First-principles data

rev-vdW-DF2 gives the surface reaction Ti(CH₃)₂* → Ti(CH₃)* + CH₃* on C54 TiSi₂(131) (Si/Ti termination, a < b < c setting) (remark: this method puts whole depositions too far uphill) an energy change of the surface reaction, each species adsorbed on its own of 0.91 eV.
r2SCAN+rVV10 gives layered hexagonal GaN co-doped with 12.5 cat% Li and 25 cat% Hf, held flat (cell and ions relaxed to zero stress, single Ga₃₀Hf₁₂Li₆N₄₈ SQS cell) a Bader charge of Ga (average) of 1.68 e, a Bader charge of Li (average) of 0.88 e, a Bader charge of Hf (average) of 2.36 e and a Bader charge of N (average) of -1.75 e.
PBEsol ΔSCF on r2SCAN+rVV10 geometries predicts that a C atom (in a molecule with no bond to the surface; bonded to O and Co; one of 6 alike) of intact adsorbed dicobalt hexacarbonyl tert-butylacetylene on a-SiO₂ with OH coverage of 4.1 nm⁻² (θ = 0.69 nm⁻²) (remark: not checked against measurements; one small patch, and a learned potential made the glass; the surface is metastable, as it has a lower form; less sure, as electrons probably drifted into a level that the hole pulls down) has a core-level C 1s binding-energy shift (relative to C bonded to O and Co in gaseous CCTBA, a mean over 6 such atoms) of -0.59 eV.
PBEsol ΔSCF on HSE06 geometries predicts that a Ga atom (bonded to 3 N at 1.92 to 2.01 Å and 1 O at 2.06 Å; 1.6 Å from the defect's centre; 0.7 Å into the Al0.25Ga0.75N from the interface at the metal face (0001) of Al0.25Ga0.75N) at a Ga dangling bond (backed by three N) with added F (charge 0; at the interface at the metal face (0001) of Al0.25Ga0.75N) in a stack of polar-oriented Al₀.₂₅Ga₀.₇₅N with SiO₂ overlayers (remark: atoms' shifts narrowly missed their lab check; one small model of the interface; the passivant doesn't stay bonded at the defect; the defect has rebonded away from its first site) has a Ga 2p core-level shift relative to the same atom in the defect-free structure of 0.92 eV, a contribution of initial-state effects to the gallium 2p XPS shift compared with the same atom without the defect of 0.77 eV and a contribution of final-state screening to the gallium 2p XPS shift compared with the same atom without the defect of 0.15 eV.